{"compound": "SrY2BeO5", "space_group": "P-1", "method": "r²SCAN", "density [g/cm³]": 4.79, "energy above competing phases [meV/atom]": 67, "cohesive energy [eV/atom]": 6.53}
{"compound": "LiNiAlSi", "space_group": "F-43m", "method": "PBE", "density [g/cm³]": 4.15, "energy above competing phases [meV/atom]": 62, "cohesive energy [eV/atom]": 3.97, "states at Fermi level [per eV per atom]": 0.22}
{"compound": "Th2AsTeCl3", "space_group": "Cmcm", "method": "r2SCAN+rVV10", "density [g/cm³]": 7.13, "cohesive energy [eV/atom]": 5.13}
{"compound": "RbNbS2", "space_group": "P63/mmc", "method": "r²SCAN", "density [g/cm³]": 4.74, "energy above competing phases [meV/atom]": 61, "cohesive energy [eV/atom]": 4.61}
{"compound": "Na5Mn6Pd12O36", "space_group": "Cm", "method": "r2SCAN+U", "density [g/cm³]": 5.00, "states at Fermi level [per eV per atom]": 0.10}
{"compound": "CaC2-type lutetium dicarbide", "space_group": "I4/mmm", "method": "r²SCAN", "density [g/cm³]": 8.67, "energy above competing phases [meV/atom]": 102, "cohesive energy [eV/atom]": 6.83, "states at Fermi level [per eV per atom]": 0.22, "measured": "density 8.728 g/cm³ (X-ray)"}
{"compound": "Y6Co6Ni16Sn", "space_group": "Fm-3m", "method": "r²SCAN", "density [g/cm³]": 7.75, "energy above competing phases [meV/atom]": 40, "cohesive energy [eV/atom]": 4.78, "states at Fermi level [per eV per atom]": 0.57}
{"compound": "UIrCP", "space_group": "P4/nmm", "method": "r²SCAN", "density [g/cm³]": 12.79, "energy above competing phases [meV/atom]": 294, "cohesive energy [eV/atom]": 6.44, "states at Fermi level [per eV per atom]": 0.89}
{"compound": "In2CrS4", "space_group": "I41/amd", "method": "r²SCAN", "density [g/cm³]": 4.49, "energy above competing phases [meV/atom]": 106, "cohesive energy [eV/atom]": 3.61, "states at Fermi level [per eV per atom]": 0.09, "measured": "In2CrS4 (spinel, Fd-3m): density 4.58 g/cm³ (X-ray density)"}
{"compound": "Rb3CuC4", "space_group": "R-3m", "method": "r²SCAN", "density [g/cm³]": 2.85, "energy above competing phases [meV/atom]": 254, "cohesive energy [eV/atom]": 4.35}
{"compound": "RhGe3O8", "space_group": "Cmmm", "method": "r²SCAN", "density [g/cm³]": 6.46, "energy above competing phases [meV/atom]": 39, "cohesive energy [eV/atom]": 4.88}
{"compound": "Ni2Fe3F10", "space_group": "C2/m", "method": "r2SCAN+U", "density [g/cm³]": 4.35, "energy above competing phases [meV/atom]": 27}
{"compound": "Ba3Au", "space_group": "P3112", "method": "r²SCAN", "density [g/cm³]": 4.64, "energy above competing phases [meV/atom]": 6, "cohesive energy [eV/atom]": 2.81, "states at Fermi level [per eV per atom]": 0.73}
{"compound": "MnSbO3", "space_group": "Pnma", "method": "r2SCAN+U", "density [g/cm³]": 6.11, "energy above competing phases [meV/atom]": 173}
{"compound": "TiVCl6", "space_group": "R-3", "method": "r2SCAN+U", "density [g/cm³]": 2.91, "energy above competing phases [meV/atom]": 76}
{"compound": "Mn2Rh4SnGe", "space_group": "P4/nmm", "method": "r²SCAN", "density [g/cm³]": 10.19, "cohesive energy [eV/atom]": 5.01, "states at Fermi level [per eV per atom]": 0.30}
{"compound": "iodine bromide (IBr)", "space_group": "Cmcm", "method": "optB86b-vdW", "density [g/cm³]": 4.73, "energy above competing phases [meV/atom]": -20, "measured": "IBr (Cmc21): density 4.4157 g/cm³ (273 K)"}
{"compound": "copper hydroxide fluoride (Cu(OH)F)", "space_group": "P21/c", "method": "r2SCAN+rVV10", "density [g/cm³]": 4.29, "energy above competing phases [meV/atom]": -11, "cohesive energy [eV/atom]": 3.88}
{"compound": "EuTaO2N", "space_group": "P4/mbm", "method": "r²SCAN", "density [g/cm³]": 9.87, "energy above competing phases [meV/atom]": 45, "cohesive energy [eV/atom]": 6.76, "states at Fermi level [per eV per atom]": 0.47}
{"compound": "Cs2InAsBr6", "space_group": "Fm-3m", "method": "r2SCAN+rVV10", "density [g/cm³]": 4.44, "energy above competing phases [meV/atom]": 144, "cohesive energy [eV/atom]": 2.83, "states at Fermi level [per eV per atom]": 0.00}
{"compound": "WSeBr", "space_group": "F-43m", "method": "r²SCAN", "density [g/cm³]": 8.48, "energy above competing phases [meV/atom]": 81, "cohesive energy [eV/atom]": 4.46}
{"compound": "Ca4Gd3I17", "space_group": "P1", "method": "r²SCAN", "density [g/cm³]": 4.07, "energy above competing phases [meV/atom]": 56, "cohesive energy [eV/atom]": 3.43}
{"compound": "NaMn4O8", "space_group": "P41", "method": "r2SCAN+U", "density [g/cm³]": 4.38, "energy above competing phases [meV/atom]": 11}
{"compound": "LiMnN", "space_group": "P4/nmm", "method": "r²SCAN", "density [g/cm³]": 4.13, "cohesive energy [eV/atom]": 3.74}
{"compound": "MnFeF6", "space_group": "P2/c", "method": "r2SCAN+U", "density [g/cm³]": 3.71}
{"compound": "CuScS2", "space_group": "P3m1", "method": "r2SCAN+rVV10", "density [g/cm³]": 4.00, "energy above competing phases [meV/atom]": -30, "cohesive energy [eV/atom]": 5.13}
{"compound": "B1 scandium antimonide", "system": "nonmagnetic calculation", "method": "r²SCAN", "density [g/cm³]": 5.44, "cohesive energy [eV/atom]": 4.41, "states at Fermi level [per eV per atom]": 0.14, "measured": "ScSb (Fm-3m): cohesive energy 774 kJ/mol (heats of formation)"}
{"compound": "CsAgF2", "space_group": "P4/mmm", "method": "r²SCAN", "density [g/cm³]": 4.68, "energy above competing phases [meV/atom]": 74, "cohesive energy [eV/atom]": 3.30}
{"compound": "Be2(BH4)F3", "space_group": "P-1", "method": "r2SCAN+rVV10", "density [g/cm³]": 1.56, "energy above competing phases [meV/atom]": 38, "cohesive energy [eV/atom]": 4.23}
{"compound": "Co4Si", "space_group": "R-3m", "method": "r²SCAN", "density [g/cm³]": 8.16, "energy above competing phases [meV/atom]": 20, "cohesive energy [eV/atom]": 4.89, "states at Fermi level [per eV per atom]": 0.77}
{"compound": "Li3Ba2NbN4", "space_group": "C2/c", "method": "r²SCAN", "density [g/cm³]": 4.79, "cohesive energy [eV/atom]": 4.43}
{"compound": "CoFe2Se4", "space_group": "I-42m", "method": "r2SCAN+rVV10", "density [g/cm³]": 5.12, "cohesive energy [eV/atom]": 3.95}